Computed values

When the MnP-type NiSi (110) twin boundary with Sn in place of Si (1.47 solute atoms/nm²) is calculated with DFT (PBEsol) (remark: not checked against measurements), the segregation energy from the same sort of site in bulk NiSi (negative if bound) at the most stable site is -0.10 eV.